Relaxed structures from a DFT study of a Ga vacancy near the interface of SiO2 on GaN(1-100)

They can include metastable forms and reference structures, such as a clean host or a free molecule. Learned potentials proposed many of the starting structures, and made any amorphous part.

A periodic cell (Ga79H4N80O70Si35, net moment 1 μB), relaxed in r2SCAN:
268
Lattice="12.7344 0 0 0 10.3688 0 -0.7418 0.9081 25.2844" pbc="T T T"
N 10.914 4.654 0.419
Ga 10.815 2.681 0.475
N 10.626 9.808 0.518
N 1.596 10.09 0.508
Ga 1.597 2.908 0.559
N 1.396 4.816 0.646
N 4.577 4.879 0.636
Ga 10.914 7.988 0.632
Ga 1.341 8.187 0.614
N 7.716 4.611 0.702
Ga 7.761 8.044 0.682
Ga 4.649 2.926 0.822
Ga 4.538 8.111 0.786
N 4.615 10.062 0.796
N 7.678 10.007 0.87
Ga 7.745 2.699 0.96
N 12.595 2.117 1.532
Ga 9.341 5.353 1.547
Ga 12.471 5.487 1.457
Ga 6.183 5.463 1.649
Ga 2.979 5.552 1.591
N 9.338 7.28 1.64
N 12.534 7.453 1.631
Ga 9.381 0.179 1.683
Ga 2.96 0.314 1.666
N 9.433 2.144 1.722
N 3.01 2.282 1.675
N 6.157 7.401 1.671
N 2.902 7.476 1.665
Ga 6.147 0.273 1.809
N 0.044 0.927 1.796
N 6.13 2.217 1.85
N 12.51 4.812 3.339
N 2.966 4.836 3.428
N 9.36 4.755 3.427
Ga 9.396 2.8 3.512
Ga 2.974 2.876 3.497
N 6.157 4.814 3.492
Ga 6.16 8.016 3.509
Ga 9.352 7.97 3.452
Ga 2.938 8.058 3.489
Ga 12.515 8.067 3.47
N 9.41 9.929 3.522
N 2.909 10.016 3.494
Ga 6.164 2.862 3.615
Ga 12.542 2.909 3.558
N 6.148 9.966 3.599
Ga 1.367 5.464 4.343
Ga 1.253 0.21 4.369
Ga 7.797 0.224 4.437
Ga 4.522 0.26 4.445
N 11.001 2.142 4.397
N 1.365 2.192 4.385
N 7.797 2.185 4.444
Ga 7.775 5.426 4.386
Ga 10.934 5.431 4.351
Ga 4.553 5.462 4.395
N 1.353 7.411 4.425
N 4.535 7.408 4.417
N 7.763 7.372 4.418
N 10.953 7.375 4.412
Ga 11.079 10.515 4.379
N 4.536 2.217 4.452
Ga 1.375 2.833 6.238
Ga 10.945 2.812 6.244
N 1.366 4.792 6.185
N 4.56 4.804 6.233
N 7.764 4.785 6.229
N 10.943 4.773 6.195
N 1.371 9.978 6.238
Ga 7.774 2.832 6.265
Ga 4.558 2.85 6.27
Ga 1.373 8.027 6.271
Ga 4.547 8.025 6.261
Ga 7.759 8.01 6.254
Ga 10.953 8.008 6.259
N 4.544 9.976 6.264
N 7.762 9.961 6.267
N 10.951 9.958 6.254
N 2.96 2.2 7.149
Ga 2.956 5.437 7.139
Ga 6.167 5.432 7.148
N -0.208 2.188 7.161
N 6.167 2.198 7.157
N 9.361 2.189 7.181
Ga 9.358 5.415 7.154
Ga 12.52 5.423 7.15
N -0.197 7.373 7.215
N 2.957 7.387 7.205
N 6.147 7.381 7.165
N 9.362 7.366 7.164
Ga -0.205 10.599 7.18
Ga 2.955 10.613 7.166
Ga 6.153 10.608 7.152
Ga 9.359 10.601 7.159
Ga -0.223 2.833 8.99
Ga 2.964 2.838 8.974
Ga 6.169 2.84 8.989
Ga 9.345 2.831 9.024
N -0.219 4.789 8.991
N 2.954 4.795 8.97
N 6.171 4.793 8.988
N 9.355 4.78 8.996
Ga 6.143 8.017 9.005
Ga 9.369 8.013 8.994
N -0.204 9.96 9.008
N 2.958 9.97 8.995
N 6.146 9.967 8.978
N 9.352 9.968 8.994
Ga -0.179 8.012 9.07
Ga 2.958 8.025 9.064
N 1.372 2.174 9.862
N 4.569 2.184 9.864
N 7.742 2.208 9.95
N 10.934 2.195 9.944
Ga 4.56 5.441 9.876
Ga 7.768 5.404 9.934
Ga 1.371 5.453 9.912
N 7.762 7.356 9.863
Ga 1.383 10.578 9.947
Ga 4.554 10.592 9.91
Ga 7.736 10.621 9.877
Ga 10.943 10.604 9.919
Ga 10.93 5.409 9.953
N 4.551 7.39 9.983
N 10.951 7.363 9.957
N 1.403 7.397 10.086
Ga 1.378 2.867 11.641
Ga 7.771 8.031 11.649
Ga 4.553 2.844 11.664
N 1.36 4.829 11.72
N 4.56 4.801 11.678
N 10.946 9.949 11.733
N 4.532 9.957 11.73
N 7.721 9.977 11.676
Ga 7.713 2.831 11.814
Ga 10.941 2.844 11.783
N 7.786 4.773 11.793
N 10.907 4.791 11.803
Ga 10.956 8 11.781
N 1.387 9.929 11.769
Ga 4.573 8.023 11.852
Ga 1.413 8.009 12.027
N 2.952 2.224 12.52
N -0.163 2.142 12.613
N 9.336 2.144 12.646
N 6.249 7.331 12.614
Ga 9.323 10.579 12.601
N 6.089 2.138 12.719
Ga 2.983 5.412 12.657
Ga 6.147 5.376 12.652
N 9.319 7.416 12.654
Ga -0.203 10.542 12.701
Ga 6.134 10.543 12.671
Ga 2.963 10.613 12.726
Ga -0.215 5.363 12.757
Ga 9.341 5.434 12.809
N -0.244 7.316 12.915
N 3.099 7.366 13.115
H 9.362 2.422 13.63
Si 0.036 2.752 14.247
Si 2.895 2.861 14.164
O 2.883 4.448 14.159
O 5.99 4.409 14.182
O 6.093 9.534 14.194
O 9.159 9.769 14.196
H 2.895 10.279 14.203
Si 5.758 2.836 14.326
O -0.194 4.334 14.259
Si 6.371 7.961 14.263
Si 9.216 8.173 14.263
O -0.226 9.609 14.276
Si 12.15 8.069 14.524
O 9.466 5.012 14.579
O 1.51 2.294 14.781
O 4.274 2.352 14.821
Si 3.63 7.476 14.902
O 7.828 7.591 14.897
O 10.604 7.745 14.947
O 5.208 7.072 14.954
O 11.654 1.904 15.05
O 6.677 2.143 15.421
O 3.683 8.915 15.693
O 0.166 7.379 15.767
O 2.849 6.443 15.863
Si 9.366 4.693 16.154
O 7.901 4.128 16.511
Si 11.375 2.275 16.597
O 10.383 3.516 16.591
Si 7.278 2.687 16.815
O 8.266 1.466 17.105
O 9.64 5.863 17.229
O 0.045 2.711 17.254
Si 3.894 9.172 17.299
O 10.79 1.015 17.417
Si 0.095 7.596 17.387
Si 2.781 6.42 17.498
O 0.403 9.174 17.575
O 2.794 10.305 17.666
O 1.238 6.593 17.952
O 3.626 7.717 17.98
O 5.287 9.638 18.007
O 6.306 2.924 18.064
Si 9.359 1.06 18.182
O 3.417 5.103 18.179
O 11.471 7.31 18.194
Si 1.435 9.997 18.494
Si 10.115 6.536 18.614
Si 0.427 2.512 18.812
O 9.01 10.005 18.773
O 0.81 0.975 19.08
O 1.634 3.478 19.137
O 8.906 7.488 19.098
O 9.388 2.225 19.309
O 4.148 2.797 19.365
Si 3.105 4.019 19.355
Si 5.734 2.553 19.52
Si 5.625 9.845 19.611
O 11.923 2.945 19.732
O 1.821 9.01 19.688
Si 8.543 8.878 19.815
O 6.041 1.016 19.862
O 10.435 5.605 19.927
O 6.932 8.97 20.045
Si 10.578 2.378 20.404
O 4.304 9.549 20.524
O 6.372 3.44 20.725
O 3.156 4.653 20.832
Si 2.903 8.77 20.844
O 10.892 0.886 20.903
O 3.284 7.218 20.89
O 8.166 5.338 21.15
O 5.483 5.853 21.22
O 9.442 9.05 21.165
Si 9.765 5.07 21.313
O 10.074 3.484 21.462
Si 6.687 4.804 21.532
Si 3.883 5.894 21.526
O 12.073 8.977 21.761
Si 10.715 9.887 21.752
O 2.063 9.135 22.164
O 10.357 5.738 22.704
Si 0.576 9.307 22.796
O 3.493 5.82 23.11
O 0.317 10.905 23.075
O 6.697 4.692 23.157
O 10.489 10.386 23.253
O 2.655 1.019 23.726
O 8.139 11.109 23.658
O 5.412 11.137 23.85
O 8.295 6.593 23.959
Si 9.902 6.44 24.102
O 5.648 6.836 24.138
Si 9.675 0.976 24.237
Si 1.113 1.325 24.215
O 0.532 8.473 24.18
O 10.068 2.559 24.288
O 0.76 2.905 24.311
Si 6.909 5.856 24.251
Si 4.053 6.656 24.364
O 10.509 7.866 24.418
Si 6.856 1.202 24.5
Si 4.026 1.369 24.468
O 3.488 8.134 24.51
H 7.091 8.73 24.462
O 4.087 2.968 24.552
O 6.971 2.775 24.672
H 0.671 6.119 24.982

A periodic cell (Ga79H4N80O70Si35, charge +1, net moment 2 μB), relaxed in r2SCAN:
268
Lattice="12.7344 0 0 0 10.3688 0 -0.7418 0.9081 25.2844" pbc="T T T"
N 10.886 4.693 0.403
N 1.773 9.96 0.433
N 10.525 9.756 0.5
Ga 10.882 2.713 0.578
Ga 1.463 2.824 0.644
N 1.415 4.783 0.639
N 4.58 4.873 0.618
Ga 10.933 7.884 0.63
Ga 1.379 8.033 0.59
N 7.709 4.629 0.685
Ga 7.745 8.029 0.663
Ga 4.621 2.925 0.799
Ga 4.554 8.087 0.781
N 4.636 10.046 0.757
N 7.697 10.005 0.84
Ga 7.737 2.726 0.942
Ga 9.332 5.361 1.538
Ga 12.485 5.412 1.458
N 12.535 2.483 1.582
Ga 2.982 5.509 1.588
Ga 6.175 5.456 1.643
N 9.337 7.309 1.623
N 12.546 7.395 1.585
Ga 9.311 0.242 1.735
Ga 3.04 0.333 1.694
N 9.411 2.166 1.73
N 3.002 2.266 1.673
N 6.166 7.401 1.664
N 2.922 7.452 1.664
Ga 6.155 0.284 1.802
N 6.123 2.221 1.824
N 2.978 4.833 3.423
N 9.346 4.784 3.412
N 12.51 4.811 3.353
Ga 12.531 7.969 3.436
Ga 9.372 2.84 3.529
Ga 12.521 2.847 3.485
Ga 2.981 2.884 3.502
N 6.156 4.82 3.481
Ga 2.947 8.044 3.498
Ga 6.163 8.015 3.512
Ga 9.349 7.976 3.464
N 9.344 9.939 3.52
N 2.981 10.007 3.483
Ga 6.157 2.871 3.604
N 6.152 9.967 3.576
N 12.532 9.895 3.692
Ga 1.416 0.286 4.416
Ga 10.908 0.253 4.434
N 1.379 2.227 4.389
N 7.778 2.198 4.445
N 10.958 2.196 4.423
Ga 1.371 5.439 4.352
Ga 7.766 5.436 4.393
Ga 10.933 5.424 4.358
Ga 4.556 5.462 4.402
N 1.37 7.386 4.414
N 4.545 7.408 4.414
N 7.762 7.38 4.415
N 10.948 7.368 4.393
Ga 7.758 0.24 4.457
Ga 4.559 0.266 4.458
N 4.544 2.219 4.45
Ga 1.372 2.849 6.245
N 1.367 4.801 6.194
N 4.561 4.808 6.232
N 7.762 4.795 6.227
N 10.937 4.792 6.202
Ga 10.952 8.011 6.247
N 1.382 9.981 6.238
Ga 7.766 2.842 6.278
Ga 10.938 2.841 6.264
Ga 4.558 2.855 6.277
Ga 1.375 8.023 6.261
Ga 4.55 8.027 6.269
Ga 7.757 8.017 6.263
N 4.551 9.979 6.266
N 7.755 9.97 6.273
N 10.938 9.967 6.255
Ga 2.957 5.442 7.147
N 2.959 2.203 7.151
N 6.163 2.203 7.164
N 9.352 2.198 7.189
N 12.523 2.196 7.159
Ga 6.165 5.435 7.158
Ga 9.353 5.427 7.164
Ga 12.519 5.434 7.156
N -0.198 7.386 7.203
N 2.958 7.393 7.202
N 6.148 7.385 7.167
N 9.362 7.378 7.159
Ga -0.205 10.611 7.176
Ga 2.966 10.62 7.185
Ga 6.151 10.615 7.173
Ga 9.346 10.613 7.184
Ga -0.224 2.838 8.995
Ga 2.963 2.841 8.981
Ga 6.166 2.844 9.001
Ga 9.34 2.838 9.036
N -0.222 4.794 8.99
N 2.954 4.798 8.972
N 6.169 4.796 8.991
N 9.351 4.787 8.998
Ga 6.142 8.018 9.016
Ga 9.368 8.017 9
N -0.205 9.966 8.999
N 2.958 9.971 9.001
N 6.144 9.969 8.988
N 9.348 9.972 9.002
Ga -0.18 8.018 9.069
Ga 2.957 8.026 9.069
N 1.371 2.177 9.862
N 4.566 2.186 9.869
N 10.932 2.199 9.944
Ga 4.558 5.442 9.884
Ga 7.766 5.407 9.944
Ga 1.369 5.456 9.916
N 7.762 7.36 9.865
Ga 4.553 10.595 9.925
Ga 7.733 10.625 9.892
Ga 10.944 10.609 9.925
N 7.739 2.212 9.957
Ga 10.929 5.413 9.959
N 4.55 7.392 9.985
N 10.952 7.367 9.954
Ga 1.379 10.581 9.951
N 1.4 7.4 10.082
Ga 1.376 2.867 11.644
Ga 4.551 2.844 11.672
N 1.357 4.829 11.72
N 4.559 4.801 11.682
Ga 7.771 8.032 11.656
N 10.946 9.95 11.734
N 4.529 9.956 11.738
N 7.719 9.977 11.685
Ga 7.71 2.833 11.826
Ga 10.939 2.846 11.788
N 7.782 4.774 11.798
N 10.905 4.793 11.804
Ga 10.956 8.001 11.784
N 1.384 9.929 11.769
Ga 4.571 8.022 11.859
Ga 1.41 8.01 12.032
N 2.948 2.224 12.524
N -0.164 2.142 12.613
N 6.247 7.331 12.617
Ga 9.324 10.581 12.609
N 6.086 2.138 12.725
N 9.335 2.145 12.65
Ga 2.98 5.41 12.66
Ga 6.144 5.377 12.661
N 9.319 7.416 12.656
Ga -0.205 10.541 12.708
Ga 6.132 10.544 12.682
Ga 2.958 10.613 12.732
Ga -0.217 5.364 12.76
Ga 9.339 5.435 12.813
N -0.245 7.316 12.915
N 3.096 7.363 13.116
H 9.364 2.424 13.634
Si 0.032 2.753 14.248
Si 2.89 2.86 14.169
O 2.877 4.448 14.161
O 5.988 4.406 14.189
O 6.091 9.532 14.202
O 9.162 9.768 14.203
H 2.882 10.277 14.208
Si 5.753 2.834 14.333
O -0.199 4.334 14.26
Si 6.37 7.959 14.269
Si 9.216 8.172 14.268
O -0.226 9.606 14.28
Si 12.149 8.066 14.527
O 9.452 5.005 14.58
O 1.504 2.292 14.785
O 4.269 2.351 14.826
Si 3.628 7.469 14.902
O 7.828 7.589 14.899
O 10.603 7.739 14.95
O 11.645 1.905 15.045
O 5.207 7.068 14.955
O 6.672 2.136 15.425
O 3.679 8.911 15.687
O 0.164 7.37 15.769
O 2.85 6.437 15.867
Si 9.352 4.688 16.154
O 7.891 4.121 16.521
Si 11.364 2.275 16.59
O 10.367 3.51 16.594
Si 7.272 2.678 16.819
O 8.254 1.451 17.116
O 0.032 2.719 17.247
O 9.628 5.86 17.228
Si 3.89 9.17 17.291
O 10.788 1.012 17.414
Si 0.092 7.585 17.388
Si 2.783 6.417 17.501
O 0.389 9.167 17.575
O 2.788 10.302 17.658
O 1.241 6.59 17.957
O 3.622 7.72 17.982
O 5.283 9.638 18
O 6.303 2.912 18.073
Si 9.358 1.045 18.177
O 3.423 5.104 18.19
O 11.475 7.288 18.205
Si 1.425 9.999 18.479
Si 10.116 6.516 18.614
Si 0.421 2.515 18.8
O 9.031 9.985 18.775
O 0.803 0.978 19.067
O 1.623 3.486 19.131
O 8.919 7.468 19.129
O 9.385 2.201 19.318
O 4.13 2.768 19.345
Si 3.102 4.003 19.345
Si 5.716 2.534 19.517
Si 5.624 9.831 19.601
O 11.922 2.941 19.734
O 1.807 9.023 19.686
Si 8.543 8.867 19.814
O 6.028 1 19.875
O 10.425 5.564 19.919
O 6.934 8.96 20.038
Si 10.582 2.365 20.398
O 4.309 9.512 20.521
O 6.337 3.421 20.736
O 3.171 4.609 20.838
O 3.258 7.177 20.835
Si 2.905 8.735 20.808
O 10.91 0.877 20.915
O 8.156 5.299 21.16
O 5.48 5.857 21.205
O 9.426 9.059 21.183
Si 9.755 5.038 21.304
O 10.072 3.451 21.481
Si 6.665 4.79 21.523
Si 3.878 5.876 21.5
O 12.065 8.942 21.745
Si 10.722 9.87 21.734
O 2.076 9.069 22.154
O 10.348 5.717 22.695
Si 0.587 9.247 22.755
O 0.35 10.854 23.04
O 3.488 5.827 23.089
O 6.651 4.692 23.156
O 10.532 10.386 23.257
O 8.165 11.105 23.639
O 2.717 0.985 23.654
O 5.452 11.145 23.822
O 8.272 6.596 23.922
Si 1.188 1.301 24.112
Si 9.877 6.439 24.072
O 5.636 6.863 24.132
O 0.518 8.42 24.144
Si 9.685 1.002 24.16
Si 6.888 5.867 24.23
Si 4.042 6.657 24.345
Si 4.064 1.365 24.436
O 10.174 2.509 24.407
O 0.768 2.821 24.356
O 10.465 7.889 24.351
H 7.107 8.748 24.44
Si 6.877 1.22 24.482
O 4.1 2.957 24.534
O 3.466 8.132 24.505
O 7.044 2.782 24.657
H 0.699 6.052 24.964

A periodic cell (Ga79H4N80O70Si35, charge -1, net moment 2 μB), relaxed in r2SCAN:
268
Lattice="12.7344 0 0 0 10.3688 0 -0.7418 0.9081 25.2844" pbc="T T T"
N 10.887 4.689 0.406
N 10.556 9.762 0.514
N 1.665 10 0.466
Ga 10.895 2.695 0.585
Ga 1.456 2.764 0.623
N 1.412 4.745 0.649
N 4.579 4.852 0.622
Ga 1.375 8.134 0.595
N 7.712 4.612 0.694
Ga 10.953 7.905 0.653
Ga 7.749 8.023 0.683
Ga 4.605 2.891 0.807
Ga 4.53 8.091 0.788
N 4.647 10.037 0.773
N 7.702 9.994 0.862
Ga 7.74 2.702 0.956
Ga 9.342 5.354 1.546
Ga 12.504 5.419 1.469
N 12.535 2.45 1.573
Ga 6.168 5.443 1.647
Ga 2.965 5.497 1.585
N 9.338 7.296 1.634
N 12.553 7.377 1.589
Ga 9.343 0.219 1.742
Ga 2.957 0.277 1.656
N 3.002 2.239 1.677
N 9.414 2.152 1.739
N 2.918 7.427 1.668
N 6.159 7.385 1.669
Ga 6.146 0.269 1.806
N 6.126 2.21 1.837
N 2.974 4.813 3.43
N 9.347 4.77 3.421
N 12.508 4.789 3.362
Ga 12.529 8.061 3.42
Ga 9.381 2.822 3.532
Ga 12.521 2.813 3.46
Ga 2.966 2.856 3.489
N 6.153 4.808 3.49
Ga 2.935 8.036 3.488
Ga 6.156 8.007 3.509
Ga 9.355 7.971 3.467
N 9.341 9.929 3.536
N 2.973 9.991 3.488
Ga 6.152 2.856 3.607
N 12.514 9.94 3.57
N 6.149 9.957 3.591
Ga 1.358 5.438 4.336
Ga 10.947 5.425 4.345
Ga 1.34 0.241 4.358
Ga 10.972 0.215 4.396
Ga 4.534 0.251 4.439
N 1.374 2.209 4.393
N 10.958 2.184 4.431
Ga 7.768 5.428 4.385
Ga 4.544 5.451 4.391
N 1.362 7.376 4.414
N 4.542 7.395 4.422
N 7.757 7.37 4.421
N 10.949 7.36 4.395
Ga 7.764 0.229 4.45
N 4.54 2.208 4.457
N 7.777 2.19 4.454
Ga 1.368 2.836 6.22
Ga 10.939 2.831 6.245
N 1.365 4.793 6.198
N 4.558 4.802 6.238
N 7.76 4.79 6.234
N 10.935 4.787 6.208
Ga 1.37 8.032 6.237
Ga 10.953 8.019 6.225
N 1.388 9.981 6.244
Ga 4.552 2.848 6.266
Ga 7.766 2.836 6.271
Ga 4.544 8.025 6.257
Ga 7.756 8.014 6.254
N 4.549 9.975 6.271
N 7.751 9.966 6.282
N 10.924 9.967 6.269
Ga 2.949 5.44 7.133
Ga 6.162 5.434 7.146
Ga 9.356 5.427 7.15
Ga 12.519 5.434 7.141
Ga -0.206 10.601 7.15
N 2.957 2.202 7.155
N 6.161 2.201 7.169
N 9.35 2.198 7.195
N 12.521 2.192 7.162
N -0.199 7.384 7.205
N 2.953 7.389 7.205
N 6.145 7.383 7.172
N 9.361 7.376 7.162
Ga 2.954 10.614 7.166
Ga 6.146 10.612 7.159
Ga 9.351 10.609 7.172
Ga -0.225 2.838 8.978
Ga 2.96 2.843 8.966
Ga 6.164 2.846 8.991
Ga 9.34 2.839 9.024
N -0.222 4.796 8.993
N 2.953 4.8 8.975
N 6.168 4.799 8.994
N 9.35 4.789 9.001
Ga -0.183 8.022 9.049
Ga 6.14 8.022 9.004
Ga 9.367 8.021 8.985
N -0.207 9.969 9.001
N 2.961 9.975 9.005
N 6.142 9.972 8.991
N 9.342 9.975 9.011
Ga 2.954 8.03 9.053
N 1.369 2.181 9.863
N 4.565 2.19 9.871
N 10.931 2.203 9.946
Ga 4.556 5.446 9.873
Ga 7.765 5.412 9.933
Ga 10.929 5.417 9.946
Ga 1.367 5.459 9.905
N 7.761 7.364 9.867
Ga 1.378 10.584 9.935
Ga 4.55 10.598 9.914
Ga 7.731 10.629 9.883
Ga 10.943 10.611 9.91
N 7.737 2.216 9.96
N 4.547 7.395 9.987
N 10.951 7.371 9.954
N 1.399 7.403 10.083
Ga 1.375 2.874 11.634
Ga 7.77 8.039 11.647
Ga 4.55 2.851 11.663
N 1.357 4.837 11.72
N 4.559 4.809 11.682
N 4.53 9.963 11.739
N 7.716 9.984 11.686
N 10.945 9.957 11.733
Ga 7.711 2.839 11.815
Ga 10.938 2.852 11.776
N 7.783 4.781 11.8
N 10.905 4.8 11.804
Ga 4.571 8.029 11.847
Ga 10.954 8.009 11.771
N 1.383 9.937 11.767
Ga 1.407 8.016 12.011
N 2.948 2.232 12.523
N -0.165 2.15 12.613
N 9.335 2.153 12.649
N 6.248 7.339 12.618
Ga 9.323 10.587 12.599
N 6.085 2.146 12.725
Ga 2.98 5.418 12.653
Ga 6.144 5.383 12.654
N 9.319 7.425 12.655
Ga -0.205 10.548 12.697
Ga 2.957 10.618 12.724
Ga 6.13 10.55 12.676
Ga -0.217 5.371 12.751
Ga 9.341 5.442 12.807
N -0.245 7.325 12.914
N 3.099 7.371 13.116
H 9.365 2.43 13.633
Si 0.033 2.763 14.242
Si 2.891 2.869 14.163
O 5.99 4.416 14.19
O 2.88 4.456 14.158
O 6.093 9.542 14.203
O 9.164 9.778 14.199
H 2.881 10.294 14.203
Si 5.753 2.843 14.327
O -0.196 4.344 14.259
Si 6.371 7.969 14.264
Si 9.217 8.182 14.261
O -0.229 9.618 14.278
Si 12.149 8.077 14.519
O 9.465 5.024 14.584
O 1.504 2.305 14.784
O 4.269 2.363 14.827
Si 3.629 7.478 14.893
O 7.829 7.601 14.899
O 10.604 7.752 14.95
O 11.647 1.919 15.048
O 5.21 7.08 14.959
O 6.671 2.146 15.425
O 3.678 8.917 15.686
O 0.164 7.385 15.766
O 2.85 6.445 15.858
Si 9.364 4.703 16.156
O 7.903 4.128 16.512
Si 11.375 2.288 16.594
O 10.387 3.533 16.602
Si 7.28 2.688 16.814
O 8.27 1.468 17.106
O 0.049 2.718 17.246
O 9.625 5.872 17.238
Si 3.894 9.17 17.291
O 10.793 1.027 17.416
Si 0.095 7.594 17.386
Si 2.785 6.418 17.492
O 0.398 9.173 17.581
O 2.795 10.303 17.659
O 1.242 6.593 17.947
O 3.628 7.716 17.972
O 5.288 9.632 18.001
O 6.312 2.922 18.067
Si 9.364 1.061 18.182
O 3.421 5.1 18.172
O 11.478 7.294 18.199
Si 1.437 9.998 18.491
Si 10.118 6.527 18.625
Si 0.43 2.517 18.803
O 9.022 10 18.767
O 0.815 0.981 19.069
O 1.631 3.488 19.13
O 8.926 7.49 19.128
O 9.389 2.217 19.318
O 4.139 2.777 19.331
Si 3.11 4.011 19.344
Si 5.725 2.542 19.514
Si 5.626 9.833 19.607
O 11.922 2.951 19.717
O 1.826 9.017 19.685
Si 8.555 8.887 19.826
O 6.033 1.006 19.856
O 10.43 5.581 19.927
O 6.942 8.97 20.04
Si 10.59 2.372 20.403
O 4.311 9.522 20.52
O 6.349 3.425 20.725
O 3.182 4.623 20.826
O 3.289 7.182 20.824
Si 2.909 8.735 20.831
O 10.921 0.879 20.888
O 8.163 5.296 21.15
O 5.491 5.849 21.204
O 9.442 9.082 21.179
Si 9.765 5.053 21.323
O 10.087 3.465 21.474
Si 6.677 4.786 21.536
Si 3.89 5.881 21.513
O 12.076 8.955 21.751
Si 10.744 9.889 21.752
O 2.074 9.05 22.16
O 10.355 5.735 22.699
Si 0.589 9.253 22.797
O 3.486 5.827 23.087
O 0.372 10.852 23.056
O 6.662 4.666 23.155
O 10.539 10.428 23.25
O 2.718 0.984 23.665
O 8.173 11.085 23.666
O 5.459 11.127 23.829
O 8.269 6.561 23.908
Si 9.875 6.442 24.096
O 5.636 6.823 24.119
Si 9.695 1.013 24.199
Si 1.176 1.27 24.207
Si 6.891 5.838 24.246
O 0.511 8.396 24.157
O 0.848 2.85 24.302
O 10.422 7.908 24.35
Si 4.058 1.343 24.448
O 10.119 2.55 24.373
Si 4.042 6.64 24.363
Si 6.879 1.199 24.502
O 4.146 2.94 24.545
O 3.487 8.121 24.505
H 7.09 8.718 24.461
O 7.043 2.765 24.667
H 0.693 6.031 24.981
